Calculated properties

triclinic Bi$_{2}$AlTe$_{2}$Br$_{5}$ (P-1), gap: HSE06, wavelength: 589, thickness: 500
functional: r²SCAN+D4
calculated Kane energy parameter of the lowest vertical band-to-band transition: 0.62 eV

BaSi5PN9 (Cm), gap: G0W0, wavelength: 589, thickness: 500
functional: r2SCAN
calculated Kane energy parameter of the lowest vertical band-to-band transition: 0.02 eV

BiGaO3 (Cm), gap: HSE06, wavelength: 589, thickness: 500
functional: r²SCAN+rVV10
calculated Kane energy parameter of the lowest vertical band-to-band transition: 2.62 eV

TlAgS (Cmcm), gap: HSE06, wavelength: 589, thickness: 500
functional: r2SCAN
calculated Kane energy parameter of the lowest vertical band-to-band transition: 0.76 eV

brannerite-type MnV2O6 (C2/m), gap: HSE06, wavelength: 589, thickness: 500
functional: r²SCAN+U
calculated Kane energy parameter of the lowest vertical band-to-band transition: 0.12 eV

trigonal NaMgFeF$_{6}$ (P-31c), gap: HSE06, wavelength: 589, thickness: 500
functional: r²SCAN+U
calculated Kane energy parameter of the lowest vertical band-to-band transition: 0.00 eV

monoclinic GePO2F5 (C2, No. 5), gap: HSE06, wavelength: 589, thickness: 500
functional: r2SCAN
calculated Kane energy parameter of the lowest vertical band-to-band transition: 0.41 eV

triclinic BaCdAu$_{2}$(CN)$_{6}$ (P1), gap: HSE06, wavelength: 589, thickness: 500
functional: r2SCAN
calculated Kane energy parameter of the lowest vertical band-to-band transition: 2.92 eV

cubic K$_{2}$LiAlF$_{6}$, gap: HSE06, wavelength: 150, thickness: 500
functional: r2SCAN
calculated Kane energy parameter of the lowest vertical band-to-band transition: 0.00 eV

rhombohedral BaMg$_{2}$Mo$_{3}$O$_{12}$ (R-3c), gap: HSE06, wavelength: 325, thickness: 500
functional: r²SCAN+U
calculated Kane energy parameter of the lowest vertical band-to-band transition: 0.00 eV

Y2Te3 (Pnma), gap: HSE06, wavelength: 589, thickness: 500
functional: r²SCAN+rVV10
calculated Kane energy parameter of the lowest vertical band-to-band transition: 0.00 eV

rhombohedral barium orthoarsenate (R-3m), gap: HSE06, wavelength: 589, thickness: 500
functional: r2SCAN
calculated Kane energy parameter of the lowest vertical band-to-band transition: 0.00 eV

Na3Lu5Au2O10 (R-3m), gap: HSE06, wavelength: 589, thickness: 500
functional: r2SCAN
calculated Kane energy parameter of the lowest vertical band-to-band transition: 5.10 eV

rhombohedral Ba$_{2}$PBr (R-3m), gap: G0W0, wavelength: 450, thickness: 500
functional: r²SCAN+rVV10
calculated Kane energy parameter of the lowest vertical band-to-band transition: 0.40 eV